First-principles data

Calculations on BaAl2Ge2 in I4/mmm with r2SCAN, from the optical spectrum yield an intraband plasma energy ħω_p of 2.08 eV.

Calculations on Mg3Cd in I4/mmm with r2SCAN, from the optical spectrum yield an intraband plasma energy ħω_p of 7.56 eV.